| Formula | Space group | Case | Functional | Remark | Result |
|---|---|---|---|---|---|
| AlN (aluminum nitride) | P63mc, hexagonal | decohesion between adjacent (10-14) planes, wurtzite-type crystal structure | r2SCAN | this method missed its lab check; the clean faces are a reconstruction, which may need heat to form; may depend on the slab's thickness; leaves out plastic flow and lattice trapping | ideally brittle (Griffith) mode I toughness, minimised over crack front orientation 1.44 MPa m^0.5; maximum Griffith mode-I fracture toughness over crack-front directions 1.46 MPa m^0.5 |
| C | P63/mmc | cleavage on the (11-20) plane, graphitic structure | r2SCAN+rVV10 | this method missed its lab check; may depend on the slab's thickness; the clean faces are a reconstruction, which may need heat to form; leaves out plastic flow and lattice trapping | ideally brittle (Griffith) mode I toughness, minimised over crack front orientation 0.99 MPa m^0.5; maximum Griffith mode-I fracture toughness over crack-front directions 2.76 MPa m^0.5 |
| VAl3 | I4/mmm | cleavage on the (110) plane, D022 structure | r2SCAN | this method missed its lab check; r2SCAN probably overstates the clean faces' magnetism; leaves out plastic flow and lattice trapping | ideally brittle (Griffith) mode I toughness, minimised over crack front orientation 1.01 MPa m^0.5; maximum Griffith mode-I fracture toughness over crack-front directions 1.08 MPa m^0.5 |
| VC (vanadium carbide) | Fm-3m, cubic | decohesion between adjacent (100) planes | r2SCAN | this method missed its lab check; leaves out plastic flow and lattice trapping | ideally brittle (Griffith) mode I toughness, minimised over crack front orientation 1.25 MPa m^0.5; maximum Griffith mode-I fracture toughness over crack-front directions 1.26 MPa m^0.5 |
| Cu3Sn intermetallic | Pmmn, orthorhombic | decohesion between adjacent (001) planes, D0ₐ type, lattice parameters ordered b < c < a | r2SCAN | this method missed its lab check; leaves out plastic flow and lattice trapping | ideally brittle (Griffith) mode I toughness, minimised over crack front orientation 0.439 MPa m^0.5; maximum Griffith mode-I fracture toughness over crack-front directions 0.471 MPa m^0.5 |
| Mg | P63/mmc, hexagonal | decohesion between adjacent (10-11) planes | r2SCAN | this method missed its lab check; leaves out plastic flow and lattice trapping | ideally brittle (Griffith) mode I toughness, minimised over crack front orientation 0.292 MPa m^0.5; maximum Griffith mode-I fracture toughness over crack-front directions 0.302 MPa m^0.5 |
| HfC | Fm-3m | cleavage on the (100) plane | r2SCAN | this method missed its lab check; leaves out plastic flow and lattice trapping | ideally brittle (Griffith) mode I toughness, minimised over crack front orientation 1.35 MPa m^0.5; maximum Griffith mode-I fracture toughness over crack-front directions 1.36 MPa m^0.5 |
| FeAl intermetallic | Pm-3m, cubic | decohesion between adjacent (211) planes | r2SCAN | this method missed its lab check; a lower, probably false magnetic state was set aside; leaves out plastic flow and lattice trapping | ideally brittle (Griffith) mode I toughness, minimised over crack front orientation 1.28 MPa m^0.5; maximum Griffith mode-I fracture toughness over crack-front directions 1.33 MPa m^0.5 |
| InGaZnO4 (indium gallium zinc oxide) | R3m, rhombohedral | decohesion between adjacent (0001) planes, cation-ordered R3m structure | r2SCAN | this method missed its lab check; a lower structure may be missing; may depend on the slab's thickness; leaves out plastic flow and lattice trapping | Griffith critical stress intensity factor K_Ic 0.83 MPa m^0.5 |
| Cu3Au intermetallic | Pm-3m, cubic | decohesion between adjacent (100) planes, L1₂-ordered | r2SCAN | this method missed its lab check; leaves out plastic flow and lattice trapping | ideally brittle (Griffith) mode I toughness, minimised over crack front orientation 0.69 MPa m^0.5; maximum Griffith mode-I fracture toughness over crack-front directions 0.72 MPa m^0.5 |